Simulation summary

* Si-I, germanium–selenium defect pair (Ge_Si–Se_Si), spin-polarized, total moment 1 μB at charge state +1 and 0 μB at charge state 0: HISS (remark: such values missed their lab check) photon energy of vertical emission on electron capture at charge +1, if radiative 0.20 eV, vertical photoionization energy for electron emission from charge state 0 0.24 eV, classical (Franck-Condon) emission energy for radiative hole capture at charge 0 1.18 eV, vertical optical ionization energy, hole to the valence band, initial charge state +1 1.22 eV
* 4H-SiC in P63mc, scandium–carbon defect pair (Sc_Si–C_i), at the k site of Si, total magnetic moment 0 μ_B for q = +1 and 1 μ_B for q = 0: r2SCAN meta-GGA (remark: such energies were too low in their lab check) photon energy of vertical emission on electron capture at charge +1, if radiative 0.76 eV, vertical photoionization energy for electron emission from charge state 0 2.04 eV, classical (Franck-Condon) emission energy for radiative hole capture at charge 0 0.56 eV, vertical optical ionization energy, hole to the valence band, initial charge state +1 1.85 eV
* alpha-Al2O3 in R-3c, Li on Al's site, net spin 1 μB at charge +1 and 0 μB at charge 0: r2SCAN meta-GGA (remark: the spin is unsure; such energies were too low in their lab check) photon energy of vertical emission on electron capture at charge +1, if radiative 5.70 eV, vertical optical ionization energy, hole to the valence band, initial charge state +1 1.45 eV
* cubic BAs in F-43m, antimony substitutional on boron (Sb_B), spin-polarized, total moment 0 μB at charge state +2 and 1 μB at charge state +1: HISS (remark: such values missed their lab check) photon energy of vertical emission on electron capture at charge +2, if radiative 0.72 eV, vertical photoionization energy for electron emission from charge state +1 0.90 eV, classical (Franck-Condon) emission energy for radiative hole capture at charge +1 1.25 eV, vertical optical ionization energy, hole to the valence band, initial charge state +2 1.43 eV
* beta-Si3N4, aluminum–hydrogen defect pair (Al_Si–H_i), spin-polarized, total moment 1 μB at charge state -1 and 0 μB at charge state -2: DD-r2SCAN (remark: one charge is never the lowest (negative U); it has rearranged away from the named sites; the pair isn't bound at some charges; such values missed their lab check) photon energy of vertical emission on electron capture at charge -1, if radiative 1.36 eV, vertical photoionization energy for electron emission from charge state -2 5.36 eV, classical (Franck-Condon) emission energy for radiative hole capture at charge -2 1.59 eV, vertical optical ionization energy, hole to the valence band, initial charge state -1 5.59 eV
* anatase TiO2 in I41/amd, N on O's site, net spin 1 μB at charge 0 and 0 μB at charge -1: HISS (remark: one charge is never the lowest (negative U); such values missed their lab check) photon energy of vertical emission on electron capture at charge 0, if radiative 0.77 eV, vertical photoionization energy for electron emission from charge state -1 3.39 eV
* InGaZnO4 in P2/m, aluminum–vacancy defect pair (Al_Zn–V_Zn), ordered cation arrangement, net magnetization 1 μB (q = +2), 0 μB (q = +1): HISS (remark: one charge is never the lowest (negative U); such values missed their lab check) photon energy of vertical emission on electron capture at charge +2, if radiative 0.76 eV, vertical photoionization energy for electron emission from charge state +1 4.04 eV, vertical optical ionization energy, hole to the valence band, initial charge state +2 3.29 eV
* β-Ga2O3, sulfur–vacancy defect pair (S_O–V_O), O sites with 3 Ga ligands, mean bond length 1.91 Å, and 3 Ga ligands, mean bond length 1.87 Å, net spin moment 1 μB when the charge is +1 and 0 μB when it is 0, metastable geometry at charge +1: r2SCAN meta-GGA (remark: one charge is never the lowest (negative U); the host also self-traps holes; such energies were too low in their lab check) classical (Franck-Condon) emission energy for radiative hole capture at charge 0 0.20 eV, vertical optical ionization energy, hole to the valence band, initial charge state +1 2.27 eV
* HfZrO4 in Pc, yttrium substitutional on zirconium (Y_Zr), spin-polarized, total moment 1 μB at charge state 0 and 0 μB at charge state -1: r2SCAN meta-GGA (remark: the same atoms are lower as another defect; such energies were too low in their lab check) photon energy of vertical emission on electron capture at charge 0, if radiative 3.56 eV
* BN in F-43m, Ti on B's site, net spin 0 μB at charge +1 and 1 μB at charge 0: HISS (remark: such values missed their lab check) photon energy of vertical emission on electron capture at charge +1, if radiative 2.65 eV, vertical photoionization energy for electron emission from charge state 0 3.80 eV, classical (Franck-Condon) emission energy for radiative hole capture at charge 0 2.85 eV, vertical optical ionization energy, hole to the valence band, initial charge state +1 4.00 eV
* diamond (C), sodium at a substitutional site (Na_C), spin state with total moment 0 μB for defect charge +1 and 1 μB for defect charge 0, metastable form of the defect at charge 0: HISS (remark: the spin is unsure; may be a broken-symmetry spin state; such values missed their lab check) photon energy of vertical emission on electron capture at charge +1, if radiative 3.62 eV, vertical photoionization energy for electron emission from charge state 0 4.19 eV, classical (Franck-Condon) emission energy for radiative hole capture at charge 0 1.83 eV, vertical optical ionization energy, hole to the valence band, initial charge state +1 2.39 eV
* cassiterite (SnO2), calcium substitutional on tin (Ca_Sn), spin-polarized, total moment 1 μB at charge state -1 and 0 μB at charge state -2: DD-r2SCAN (remark: such values missed their lab check) photon energy of vertical emission on electron capture at charge -1, if radiative 0.81 eV, vertical photoionization energy for electron emission from charge state -2 3.30 eV, classical (Franck-Condon) emission energy for radiative hole capture at charge -2 0.69 eV, vertical optical ionization energy, hole to the valence band, initial charge state -1 3.18 eV
* quartz (SiO2) in P3221, zirconium–oxygen defect pair (Zr_Si–O_i), spin state with total moment 1 μB for defect charge -1 and 0 μB for defect charge -2, metastable form of the defect at charge -2: HSE06 hybrid DFT (remark: such energies were too low in their lab check) photon energy of vertical emission on electron capture at charge -1, if radiative 1.02 eV, vertical photoionization energy for electron emission from charge state -2 5.53 eV, classical (Franck-Condon) emission energy for radiative hole capture at charge -2 2.29 eV, vertical optical ionization energy, hole to the valence band, initial charge state -1 6.80 eV
* 2H-AlN, hafnium–vacancy defect pair (Hf_Al–V_N), spin-polarized, total moment 1 μB at charge state -1 and 0 μB at charge state -2: HSE06 hybrid DFT (remark: such energies were too low in their lab check) photon energy of vertical emission on electron capture at charge -1, if radiative 0.13 eV, vertical photoionization energy for electron emission from charge state -2 1.42 eV, classical (Franck-Condon) emission energy for radiative hole capture at charge -2 4.17 eV, vertical optical ionization energy, hole to the valence band, initial charge state -1 5.46 eV
* baddeleyite (ZrO2), carbon substitutional on oxygen (C_O), O site, CN = 3 (Zr), d_avg = 2.09 Å, M = 0 μB (q = +4), 1 μB (q = +3): HSE06 hybrid DFT (remark: it has rearranged away from the named sites; such energies were too low in their lab check) photon energy of vertical emission on electron capture at charge +4, if radiative 1.46 eV, vertical photoionization energy for electron emission from charge state +3 3.96 eV
* wurtzite GaN, cadmium–zinc defect pair (Cd_Ga–Zn_Ga), spin-polarized, total moment 2 μB at charge state 0 and 1 μB at charge state -1: r2SCAN meta-GGA (remark: depends on the cell's size; such energies were too low in their lab check) photon energy of vertical emission on electron capture at charge 0, if radiative 1.98 eV, vertical photoionization energy for electron emission from charge state -1 2.32 eV, vertical optical ionization energy, hole to the valence band, initial charge state 0 0.38 eV
* rhombohedral LaAlO3, cobalt substitutional on aluminum (Co_Al), spin state with total moment 0 μB for defect charge 0 and 1 μB for defect charge -1, metastable form of the defect at charge -1: HISS (remark: a lower electronic state was found; such values missed their lab check) photon energy of vertical emission on electron capture at charge 0, if radiative 1.20 eV, vertical photoionization energy for electron emission from charge state -1 4.12 eV, classical (Franck-Condon) emission energy for radiative hole capture at charge -1 2.04 eV, vertical optical ionization energy, hole to the valence band, initial charge state 0 4.95 eV
* baddeleyite-type HfO2, tungsten–vacancy defect pair (W_Hf–V_O), occupying the O(3 Hf, mean 2.08 Å) site, net magnetization 2 μB in charge state +2 and 1 μB in charge state +1, metastable configuration in charge states +2 and +1: r2SCAN meta-GGA (remark: such energies were too low in their lab check) photon energy of vertical emission on electron capture at charge +2, if radiative 1.10 eV, vertical photoionization energy for electron emission from charge state +1 2.91 eV
* bixbyite In2O3 in Ia-3, molybdenum–vacancy defect pair (Mo_In–V_In), In sites: CN = 6 to O, d_avg = 2.19 Å, and CN = 6 to O, d_avg = 2.19 Å, M = 1 μB (q = +3), 0 μB (q = +2): HISS (remark: one charge is never the lowest (negative U); a lower electronic state was found; the host also self-traps holes; such values missed their lab check) classical (Franck-Condon) emission energy for radiative hole capture at charge +2 0.31 eV, vertical optical ionization energy, hole to the valence band, initial charge state +3 3.51 eV
* zinc-blende GaP, copper substitutional on gallium (Cu_Ga), spin-polarized, total moment 2 μB at charge state 0 and 1 μB at charge state -1: HSE06 hybrid DFT (remark: such energies were too low in their lab check) photon energy of vertical emission on electron capture at charge 0, if radiative 1.82 eV, vertical photoionization energy for electron emission from charge state -1 2.04 eV, classical (Franck-Condon) emission energy for radiative hole capture at charge -1 0.22 eV, vertical optical ionization energy, hole to the valence band, initial charge state 0 0.44 eV
* diamond-cubic Ge in Fd-3m, Al on Ge's site next to Ga on Ge's site, net spin 1 μB at charge -1 and 0 μB at charge -2: DD-r2SCAN (remark: the pair isn't bound at some charges; such values missed their lab check) photon energy of vertical emission on electron capture at charge -1, if radiative 0.35 eV, vertical optical ionization energy, hole to the valence band, initial charge state -1 0.36 eV
* hexagonal La2O3, antimony substitutional on lanthanum (Sb_La), spin state with total moment 1 μB for defect charge -1 and 0 μB for defect charge -2, metastable form of the defect at charge -2: HSE06 hybrid DFT (remark: one charge is never the lowest (negative U); such energies were too low in their lab check) photon energy of vertical emission on electron capture at charge -1, if radiative 0.22 eV, vertical photoionization energy for electron emission from charge state -2 2.70 eV
* α-quartz GeO2, fluorine substitutional on oxygen (F_O), spin state with total moment 1 μB for defect charge 0 and 0 μB for defect charge -1, metastable form of the defect at charge 0: DD-r2SCAN (remark: one charge is never the lowest (negative U); it has rearranged away from the named sites; such values missed their lab check) photon energy of vertical emission on electron capture at charge 0, if radiative 0.17 eV, vertical photoionization energy for electron emission from charge state -1 5.33 eV, classical (Franck-Condon) emission energy for radiative hole capture at charge -1 2.49 eV, vertical optical ionization energy, hole to the valence band, initial charge state 0 7.65 eV
* zinc-blende GaAs in F-43m, Sn on Ga's site next to a vacancy of As, net spin 1 μB at charge +1 and 0 μB at charge 0, in a metastable form at charge +1: DD-r2SCAN (remark: one charge is never the lowest (negative U); such values missed their lab check) photon energy of vertical emission on electron capture at charge +1, if radiative 0.22 eV, vertical photoionization energy for electron emission from charge state 0 1.28 eV, classical (Franck-Condon) emission energy for radiative hole capture at charge 0 0.07 eV, vertical optical ionization energy, hole to the valence band, initial charge state +1 1.13 eV